Computed values

Cd4Mg3ZnTe8 (I-4m2) was studied in PET-OMAD-S+D3(BJ) (machine-learned potential), where its compression modulus equals 43 GPa.

TiMoN2 (P-3m1) was studied in PBEsol, where its compression modulus equals 335 GPa.

Within PET-OMat-S (machine-learned potential), PbSi3GeC5 (R3m) is found to have a compression modulus of 163 GPa.

Within r2SCAN, Na3LiH4 (Pm-3m) is found to have a compression modulus of 26 GPa.

Within PBE, zinc-blende GaN (F-43m) is found to have a compression modulus of 172 GPa. In experiments on GaN (hexagonal, P63mc), the bulk modulus is 188 GPa.

MoGeSi (I4mm) was studied in PET-OMat-S (machine-learned potential), where its compression modulus equals 175 GPa.

Within LDA, vacancy-ordered double perovskite Cs2SnI6 is found to have a compression modulus of 24 GPa.

InGaNAs (P3m1) was studied in PET-OMat-S (machine-learned potential), where its compression modulus equals 79 GPa.

PbSi2Ge3 (P3m1) was studied in PET-OMat-S (machine-learned potential), where its compression modulus equals 52 GPa.

AlInO3 (R3c) was studied in SevenNet-l3i5 (machine-learned potential), where its compression modulus equals 167 GPa.

MgZn4S5 (R3m) was studied in PET-OMat-S (machine-learned potential), where its compression modulus equals 66 GPa.

PbCdTe2 (R-3m) was studied in PET-OMAD-S (machine-learned potential), where its compression modulus equals 46 GPa.

Cd2HgZn2SeS4 (Cm) was studied in PET-OMAD-S (machine-learned potential), where its compression modulus equals 63 GPa.

TiMnZnPb (Pmm2) was studied in PET-OMat-S (machine-learned potential), where its compression modulus equals 68 GPa.

Within PBEsol, Sc2GeSiO7 (Cm) is found to have a compression modulus of 148 GPa.

Within MACE-MPA-0 (machine-learned potential), Sc4C3N (Pm-3m) is found to have a compression modulus of 155 GPa.

Within PET-MAD-S 1.6 (machine-learned potential), Li4Mg8GaAg3 (Pm-3m) is found to have a compression modulus of 46 GPa.

ordered Sc0.5In0.5N (R-3m) was studied in PBE, where its compression modulus equals 181 GPa.

Within rigid-ion Morse (force field), Sr2ZrSnO6 (Fm-3m) is found to have a compression modulus of 167 GPa.

Sc2AlInN4 (Cm) was studied in SevenNet-l3i5 (machine-learned potential), where its compression modulus equals 200 GPa.

W3AlC2 (P63/mmc) was studied in LDA, where its compression modulus equals 261 GPa.

HgZnSeTe (R3m) was studied in PBEsol, where its compression modulus equals 51 GPa.

Hf2Ti2CN (Pm) was studied in PBE, where its compression modulus equals 186 GPa.

Within PET-MAD-S 1.6 (machine-learned potential), WTiRu2O8 (Cmm2) is found to have a compression modulus of 234 GPa.

Al2InGa3As2N4 (P1) was studied in PBEsol, where its compression modulus equals 130 GPa.

Ga3AlAs2Sb2 (P3m1) was studied in PBE, where its compression modulus equals 53 GPa.

MgGaAl14 (R-3m) was studied in SevenNet-0 (machine-learned potential) (remark: doubtful: it relaxed to a cell whose proportions differ from the given one's by over 8%), where its compression modulus equals 71 GPa.

ordered Cd0.5Zn0.5Cl2 (C2/m) was studied in PET-OMAD-S+D3(BJ) (machine-learned potential), where its compression modulus equals 28 GPa.

HfMoN2 (P-6m2) was studied in PBEsol, where its compression modulus equals 312 GPa.

Within rSCAN, diamond-cubic Ge (Fd-3m) is found to have a compression modulus of 73 GPa. In experiments on it, the bulk modulus is 75 GPa (diamond, single crystal, adiabatic).

Within EAM (force field), Fe14CoPd (Pm-3m) is found to have a compression modulus of 176 GPa.

Ti2Ta2NbVC6 (Amm2) was studied in SevenNet-0 (machine-learned potential), where its compression modulus equals 300 GPa.